crystal  symmetry  case  theory  remark  ²⁹Si HFC Axx (principal value of smallest magnitude) [MHz]  intermediate-magnitude principal value of the ²⁹Si hyperfine tensor [MHz]  largest-magnitude principal component of A(²⁹Si) [MHz]
4H-SiC  P63mc  interstitial Rh, 4H polytype, charge +1, spin 1, about C3v symmetry, nucleus: Si with 4 C at 1.79 to 2.04 Å and 1 Rh at 2.17 Å, 2.17 Å from the atom with the most spin, mean of 3 alike  HSE06  the ground state is unsure; the isotropic part lacks core polarization  -0.22  0.49  6.78